Simulation summary

Compound  System  Functional  Remark  r(Pt···F) of the scissile bond in the transition structure [angstrom]  Magnitude of the imaginary vibrational wavenumber at the saddle point, slab kept rigid [cm⁻¹]  q_ads(TS), net Bader charge [e]  E_ZPE(TS) − E_ZPE(IS) [eV]
elementary step PtF4* → PtF3* + F* on the Pt-precovered (12.7 per nm²) Si-terminated PtSi(011) surface, axes b < a < c  1.58 nm² cell  rev-vdW-DF2  the layer has a lower arrangement that the search missed; the surface itself rearranges; counts from the reactant's rearranged layer; the top may be too high, as its layer is in a higher form than the reactant's; the layer is metastable  2.44  125  -1.41  -0.02